DFT results

Calculations on CaCu5 (space group P6/mmm) with RPBE + Boltzmann transport (remark: the same calculation in r2SCAN missed its lab check) yield a phonon-limited electrical resistivity along a at 373 K of 9.97 uOhm cm, a phonon-limited electrical resistivity along c at 373 K of 4.79 uOhm cm and a phonon-limited electrical resistivity at 373 K, averaged over directions of 7.33 uOhm cm.
With r2SCAN with spin–orbit coupling + Boltzmann transport, we obtain for hexagonal Rh3LuB2 (space group P6/mmm) (remark: the same calculation in r2SCAN missed its lab check; the mean free path is too short for Boltzmann transport to be reliable) a phonon-limited electrical resistivity along a at 373 K of 118 uOhm cm, a phonon-limited electrical resistivity along c at 373 K of 20.6 uOhm cm and a phonon-limited electrical resistivity at 373 K, averaged over directions of 45.8 uOhm cm.
With PBEsol + Boltzmann transport, we obtain for CrB-type AlHf (remark: the same calculation in r2SCAN missed its lab check) a phonon-limited electrical resistivity along a at 373 K of 20.8 uOhm cm, a b-axis phonon-limited resistivity at 373 K of 61.9 uOhm cm, a phonon-limited electrical resistivity along c at 373 K of 49.6 uOhm cm and a phonon-limited electrical resistivity at 373 K, averaged over directions of 35.5 uOhm cm.
With PBEsol + Boltzmann transport, we obtain for trigonal In3Pd2 (space group P-3m1) (remark: the same calculation in r2SCAN missed its lab check) a phonon-limited electrical resistivity along a at 373 K of 10.1 uOhm cm, a phonon-limited electrical resistivity along c at 373 K of 15.4 uOhm cm and a phonon-limited electrical resistivity at 373 K, averaged over directions of 11.4 uOhm cm.
With r2SCAN + Boltzmann transport, we obtain for trigonal ditantalum nitride (space group P-3m1) (remark: this method missed its lab check) a phonon-limited electrical resistivity along a at 373 K of 29.4 uOhm cm, a phonon-limited electrical resistivity along c at 373 K of 16.7 uOhm cm and a phonon-limited electrical resistivity at 373 K, averaged over directions of 23.4 uOhm cm.
With r2SCAN with spin–orbit coupling + Boltzmann transport, we obtain for Ta2Be (space group I4/mcm) (remark: the same calculation in r2SCAN missed its lab check; the mean free path is too short for Boltzmann transport to be reliable) a phonon-limited electrical resistivity along a at 373 K of 51.6 uOhm cm, a phonon-limited electrical resistivity along c at 373 K of 33.0 uOhm cm and a phonon-limited electrical resistivity at 373 K, averaged over directions of 43.4 uOhm cm.
With r2SCAN with spin–orbit coupling + Boltzmann transport, we obtain for tetragonal ZnPd5P (space group P4/mmm) (remark: the same calculation in r2SCAN missed its lab check) a phonon-limited electrical resistivity along a at 373 K of 17.2 uOhm cm, a phonon-limited electrical resistivity along c at 373 K of 14.0 uOhm cm and a phonon-limited electrical resistivity at 373 K, averaged over directions of 16.0 uOhm cm.
With RPBE + Boltzmann transport, we obtain for tetragonal Au2YSi2 (space group I4/mmm) (remark: the same calculation in r2SCAN missed its lab check) a phonon-limited electrical resistivity along a at 373 K of 25.3 uOhm cm, a phonon-limited electrical resistivity along c at 373 K of 22.9 uOhm cm and a phonon-limited electrical resistivity at 373 K, averaged over directions of 24.5 uOhm cm.